Simulation summary

| Compound | Space group | Case | Functional | Remark | Result |
|---|---|---|---|---|---|
| α-Al2O3 | R-3c | C on Al's site, charge -1, C3 symmetry, atom: the defect's C, with 3 O and 1 Al as neighbours | DFT (r2SCAN) | further local modes may be missing | largest principal self-force constant with all other atoms frozen 33.8 eV/Å²; middle eigenvalue of the on-site force-constant matrix with all other atoms held fixed 22.9 eV/Å²; self-force constant along the softest principal axis with the rest of the lattice frozen 22.7 eV/Å² |
| the aqueous equilibrium [WO(O2)2(OH)(H2O)]⁻ + H2O2 ⇌ [WO(HO2)(O2)2(H2O)]⁻ + H2O | - | ligand, in any protonation state: peroxide | ωB97M-V/SMD//B3LYP-D4 with 12 explicit outer waters plus a DLPNO-CCSD(T) correction found without them | not checked against measurements, and ωB97M-V/SMD's mean absolute error on binding constants is 1.8 log units | logarithm of the equilibrium constant (log_10 K) at 25 °C -1.5 |